| Crystal | Space group | Functional | Atomic volume [A^3/atom] |
|---|---|---|---|
| Ce2 Ho1 K3 S6 | #12 | r2SCAN+rVV10 | 27.0 |
| B1 Co4 La1 | #191 | r2SCAN | 13.0 |